Calculated properties

| Crystal | Space group | Method | Remark | Highest phonon wavenumber at q = 0 (without LO–TO splitting) [1/cm] |
|---|---|---|---|---|
| Mo2SnS6 | P-3m1 | r2SCAN+rVV10 | without LO-TO splitting | 405 |